Calculated properties

## gaseous ZrEtCl⁻, doublet, anion of: chloro(ethyl)zirconium
ωB97X-D3(BJ) results
distance between the central Zr atom and a coordinating C atom: 2.232 Å
Zr–Cl distance: 2.424 Å
angle C-Zr-Cl: 142 °

## gaseous ZrMeCl2, name: dichloro(methyl)zirconium
ωB97X-D3(BJ) results
Zr–C distance: 2.197 Å
distance between the central Zr atom and a coordinating Cl atom: 2.347 Å
angle C-Zr-Cl: 116 °
Cl–Zr–Cl interatomic angle: 128 °

## gaseous ZrPh4
PBE0-D3(BJ) results
d_Zr-C (central atom-ligand bond): 2.208 Å
intrinsic atomic orbital (IAO) charge of the central Zr atom: 1.38 e
Q_Bader of the central Zr: 2.23 e

## gaseous Zr(nPr)(OMe)3
PBE0-D3(BJ) results
d_Zr-C (central atom-ligand bond): 2.242 Å
d_Zr-O (central atom-ligand bond): 1.922 Å
intrinsic atomic orbital (IAO) charge of the central Zr atom: 1.55 e
Q_Bader of the central Zr: 2.51 e